1. defect complex of an oxygen vacancy and an added hydrogen atom near the a-HfO2/a-SiO2 heterointerface, d_int = 1.5 Å (in a-SiO2, from interface #1): r2SCAN meta-GGA (remark: one site in one model; the defect moves or rebonds away from this site; includes a wider rearrangement of the stack; the same calculation in HSE06 missed its lab check) thermodynamic charge-state transition energy (+1/-1) measured from the valence band top of amorphous HfO2 3.29 eV